First-principles data

rhombohedral Mo2Ti3C2N3 (space group R3m), at a pressure of 5 GPa by r2SCAN+SOC => DOS near E_F (about ±0.2 eV) 0.473 states/eV per atom
tetragonal Mo5TiGe2 (space group P-4m2), at a pressure of 12 GPa by DFT-r2SCAN => DOS near E_F (about ±0.2 eV) 0.421 states/eV per atom